Computed values

Calculations on an In atom (neighbours O at 2.03, 2.17, 2.20, 2.28 and 2.42 Å; H at 1.80 Å; nearest metal Ga at 2.96 Å; 1.8 Å from the defect) at interstitial H (charge -1; as H on metal; nearest metals In at 1.8 Å, Zn at 1.9 Å, Zn at 2.1 Å, Zn at 2.3 Å and In at 3.2 Å) in amorphous InGaZnO4 (cooled at 3 K/ps) with LAK ΔSCF on r²SCAN geometries (remark: not checked against measurements; a learned potential made the glass; usually not the lowest form at this charge; includes a lasting rearrangement of the glass; without the cell's charged background, about 0.2 eV higher per unit of positive charge) yield an In 3d binding energy relative to the average for indium in the defect-free film of -0.35 eV.